monoclinic HfO2 (P21/c), Mg on Hf's site next to Nb on Hf's site, charge -1 by DFT-r2SCAN → q_Bader(Hf) for one atom 3.2 Å from the defect center 2.64 e, O Bader charge averaged over 2 atoms located 3.4 Å from the center of the defect -1.35 e, q_Bader(Hf) for one atom 3.6 Å from the defect center 2.63 e, q_Bader(O) for one atom 3.8 Å from the defect center -1.33 e, q_Bader(O) for one atom 4.0 Å from the defect center -1.35 e, Hf Bader charge averaged over 2 atoms located 4.4 Å from the center of the defect 2.65 e